Crystal	Space group	System	Functional	Ground-state Bader charge of Zr [e]	Shift in the QTAIM atomic charge of Zr from its value in the defect-free crystal [e]
monoclinic zirconium(IV) oxide	-	bismuth at the zirconium position, charge +1, atom: Zr with 7 O at 2.05 to 2.30 Å, 3.5 Å from the defect	DFT-r2SCAN	2.67	0.01
ordered Hf0.5Zr0.5O2	Pc	defect pair of fluorine at the oxygen position and the hydrogen interstitial, polar orthorhombic phase, Hf and Zr in alternate (001) planes, charge 0, on the O site with 2 Zr at 2.04 to 2.16 Å and 1 Hf at 2.13 Å, atom: Zr with 6 O at 2.05 to 2.35 Å, 1 H at 2.06 Å and 1 F at 2.52 Å, 2.1 Å from the defect	DFT-r2SCAN	2.60	-0.07